A (010)-oriented surface of ordered Sn0.5Ge0.25Si0.25 (space group Ama2, orthorhombic) (H-terminated 12.1 Å slab) was studied in hybrid DFT (HSE06), where its calculated lowest direct bandgap equals 0.650 eV.
Within hybrid DFT (HSE06), a (001)-oriented surface of BCa2FN2 (space group Pnma, orthorhombic) (t_film = 14.9 Å) is found to have a calculated lowest direct bandgap of 3.497 eV.